adlayer of TiCp on Si-terminated C49-TiSi2(021) (axes a < c < b), surface cell area 1.36 nm² by RPBE//rev-vdW-DF2 (remark: not checked against measurements; at best metastable in rev-vdW-DF2; a forced packing, past saturation) → mean formation energy per adsorbate at 5.2 per nm², against Ti(s), CH4(g) and H2(g) 6.25 eV
near-interface Ga vacancy with 2 added H in an amorphous SiO2/amorphous InGaZnO4 stack, at a depth of 2.6 Å in amorphous InGaZnO4 from interface 1 by HSE06 (remark: one site in one model; this method missed its lab check) → isotropic O-17 hyperfine coupling constant of the atom with the largest spin density, charge state +2 -13.1 MHz